DFT results

Cs2KRbCa4Bi4 (I4mm) | PBEsol | bulk modulus 17 GPa
orthorhombic AlRu$_4$Ti$_2$Hf (Pmmm) | MACE-MPA-0 (machine-learned potential) | bulk modulus 216 GPa